Calculated properties

crystal, space group, theory, remark, formation energy [eV per atom]
orthorhombic SnAg2Si, Pmn21, DFT (PBE), doubtful: it includes the strain energy of another functional's geometry, 0.2
tetragonal Pd4CaBaAs4, I4/mmm, vdW-DF-C09, doubtful: it includes the strain energy of another functional's geometry, -0.7
rhombohedral Ga5PAsSb3, R3m, DFT (PBE), doubtful: it includes the strain energy of another functional's geometry, -0.2
Sc2Ge2Te5, P-3m1, DFT (PBE), doubtful: it includes the strain energy of another functional's geometry, -0.7
monoclinic Au2AsPO8, C2, MACE-MPA-0 (machine-learned potential), doubtful: it relaxed to a cell whose proportions differ from the given one's by over 8%, -1.2
orthorhombic WScSiGe, Pmc21, r2SCAN meta-GGA, doubtful: it includes the strain energy of another functional's geometry, -0.2
hexagonal K3ClBr2, P-6m2, PET-OMat-S (machine-learned potential), -, -1.9
InNaSi2O6 pyroxene, -, SCAN, doubtful: it includes the strain energy of another functional's geometry, -2.7